DFT results

Formula  Symmetry  experiment  Theory  N(E) within ~0.4 eV of E$_F$ [states/eV per atom]  Spin polarization ratio near the Fermi energy [%]  Highest spin moment of any atom [μ_B]
MnS$_2$  #205  MnS2 (pyrite, Pa-3): ordered moment 5 μB (for Mn)  DFT-PBEsol  0.636  -94.64  1.097